{"formula": "Bi₂ClO₄Y", "sg": "P4/mmm, tetragonal", "case": "(001)-oriented surface", "xc": "r2SCAN+D4", "surface energy [J/m2]": 0.5}
{"formula": "BrIMg", "sg": "P-3m1, trigonal", "case": "(0001)-oriented surface", "xc": "r2SCAN+rVV10", "surface energy [J/m2]": 0.1}
{"formula": "AuCaPb", "sg": "Pnma, orthorhombic", "case": "(101)-oriented surface", "xc": "r²SCAN", "surface energy [J/m2]": 0.6}
{"formula": "hcp Y", "sg": "P6₃/mmc, hexagonal", "case": "(11-20)-oriented surface", "xc": "r²SCAN", "surface energy [J/m2]": 1.1}
{"formula": "Au₂Ga₂InSn", "sg": "R3m, rhombohedral", "case": "(0001)-oriented surface", "xc": "r2SCAN+rVV10", "surface energy [J/m2]": 0.7}
{"formula": "CaMo₂N₃", "sg": "R3m, rhombohedral", "case": "(0001)-oriented surface, differently terminated", "xc": "r2SCAN+rVV10", "surface energy [J/m2]": 3.5}
{"formula": "ReTcZr₂", "sg": "Fm-3m, cubic", "case": "(110)-oriented surface", "xc": "r2SCAN+rVV10", "surface energy [J/m2]": 2.8}
{"formula": "AgScSe₂", "sg": "R-3m, rhombohedral", "case": "(0001)-oriented surface", "xc": "r2SCAN+rVV10", "surface energy [J/m2]": 0.6}